Computed values

According to DFT (r2SCAN), Mg1 Sc3 Si1 (Cmce, #64) has a mass density of 2.79 g/cc, an energy above the convex hull of competing phases of 112 meV/atom, a cohesive energy Ec of 4.03 eV per atom and a density of states at the Fermi level of 0.69 per eV per atom.
According to DFT (r2SCAN), Fe2 Hf2 Mn2 Si5 (Ibam, #72) has a mass density of 7.99 g/cc, an energy above the convex hull of competing phases of 40 meV/atom, a cohesive energy Ec of 5.21 eV per atom and a density of states at the Fermi level of 0.37 per eV per atom.